Computed values

bulk GaAs (F-43m) in which 3.12% of the gallium sites are occupied by zirconium (impurity density 6.9×10²⁰ cm⁻³), periodic charge-neutral doping, pristine r2SCAN lattice constants, SOC not included
functional: TASK on r2SCAN geometries
remark: not checked against measurements
Ω_cell × rms electron–dopant matrix element Mkk′ for k and k′ 0.96 Å⁻¹ apart at 0.42 eV from the band edge: 50 eV Å³

bulk InSb (F-43m) in which 3.12% of the antimony sites are occupied by arsenic (impurity density 4.5×10²⁰ cm⁻³), neutral dopants in a periodic supercell, lattice constants fixed at the undoped r2SCAN+rVV10 values, without SOC
functional: DFT (r2SCAN)
remark: not checked against measurements
Ω_cell × rms electron–dopant matrix element Mkk′ for k and k′ 0.83 Å⁻¹ apart at 0.74 eV from the band edge: 120 eV Å³

Zn2SnO4 (P4122) with 6.25% of the Zn sites occupied by Si (1.5×10²¹ cm⁻³), periodic neutral impurity centers of point group 2, first coordination shell of 4 O, pristine r2SCAN lattice vectors, non-SOC calculation
functional: LAK on r2SCAN geometries
remark: not checked against measurements; another form is close in energy, and other methods may prefer it
Ω_cell × rms electron–dopant matrix element Mkk′ for k and k′ 0.81 Å⁻¹ apart at 1.69 eV from the band edge: 3 eV Å³

Ce-substituted cubic SrTiO3 (Pm-3m) ([Ce] = 1.0×10²¹ cm⁻³, 6.25% of Ti sites), periodic charge-neutral doping, pristine r2SCAN lattice constants, SOC not included
functional: DFT (r2SCAN)
remark: not checked against measurements; forms that distort the whole host were lower
Ω_cell × rms electron–dopant matrix element Mkk′ for k and k′ 0.80 Å⁻¹ apart at 0.09 eV from the band edge: 120 eV Å³